Crystal & Space group & Method & Result \\
\hline
monoclinic TlOH & P2₁ & r2SCAN+rVV10 & effective mass of electrons 0.40 m₀ \\
hexagonal La₂ScMg₆ & P6/mmm & r²SCAN & unscreened free-electron (Drude) plasma energy 3.32 eV; lowest bare plasma energy over all polarisations 2.65 eV; lowest plasmon energy ħω_pl 11.35 eV; plasmonic figure of merit −ε′/ε″ at 633 nm 0.60; solar absorptance of an opaque sample 33 %; luminous transmittance T_lum for a 10 nm thin film 26 % \\
triclinic C₃₀H₄₀FeN₂S₆ & P1̄ & r2SCAN+rVV10 shifted to the HSE06 gap & long-wavelength limit of the optical refractive index n∞ 1.89; ε_inf 3.56; refractive index at 589 nm 2.00; optical birefringence (λ → ∞) 0.307; birefringence (λ = 589 nm) 0.541; direct absorption edge (α = 1 μm⁻¹) 1.67 eV \\
TiPd5Au2 & I4/mmm & r²SCAN & maximum ρλ over the transport axes 22.6 ×10⁻¹⁶ Ω m² \\
orthorhombic Y₂Mg₃Al₂ & Cmmm & r²SCAN & shortest Al–Al bond length 2.64 Å; NN Mg–Al separation 3.03 Å; NN Y–Al separation 3.06 Å; shortest Mg–Mg bond length 3.23 Å \\
RbLi2Br2Cl & Cmcm & r2SCAN+rVV10 shifted to the HSE06 gap & direct absorption edge (α = 1 μm⁻¹) 5.95 eV; computed absorption onset energy minus bandgap 0.16 eV; direct absorption edge (α = 10 μm⁻¹) 6.69 eV; α_dir(589 nm) 0.00 per μm; ideal solar cell efficiency for a 0.5 μm thick absorber with direct absorption only 0.0 % \\
MnFeF5 & C2/c & r2SCAN+U & incompressibility 83 GPa \\
SrIn2Ga2 & I4/mmm & r²SCAN & absorption cross section per unit volume of a small sphere in water from 400 to 700 nm 10 μm²/μm³; absorption cross section per unit volume of a small sphere in water from 700 to 1350 nm 4.6 μm²/μm³ \\